B2PAs (P-4m2) was studied in PBEsol, where its theoretical lowest direct band-gap energy E_dir equals 1.241 eV.
Cs2MgH4 (I4/mmm) was studied in PBEsol, where its ΔEf equals -0.29 eV per atom.